With HSE06, we obtain for Cu6PbWS8 (F-43m) (on the lattice of Cu6PbWSe8) a theoretical band gap of 0.7 eV.
Calculations on NiAlO3 (R3c) (in the TiNiO3 lattice) with MACE-MPA-0 (machine-learned potential) yield a G_Hill of 41.17 GPa, an isotropic Young's modulus in the Voigt–Reuss–Hill (VRH) scheme of 109.4 GPa, a C11 of 191.0 GPa, a C12 of 103.5 GPa, a C13 of 39.39 GPa and a C33 of 213.5 GPa.
Calculations on RhSn2 (Cmce) (+1% biaxial strain in the (010) plane) with PBEsol yield a mean density of states in a window of roughly ±0.4 eV centred on EF of 0.381 states/eV per atom, an E_strain of 2.512 meV atom⁻¹ and a mean biaxial stress (tension positive) of 1.972 GPa.
Calculations on Ga4B2N4AsP (Cm) with PBEsol yield a formation enthalpy of -0.4 eV/atom.